First-principles data

| compound | case | functional | remark | net p spin on the atom (in its PAW sphere) [electrons] |
|---|---|---|---|---|
| alpha-quartz SiO₂ | Sc at the Si position (Sc_Si), charge 0, spin 1/2, about C1 symmetry, nucleus: O with 1 Si at 1.67 Å and 1 Sc at 2.11 Å, with the most spin | HSE06 hybrid DFT | HSE06, which gave the structure, may spread the hole too far | 0.652 |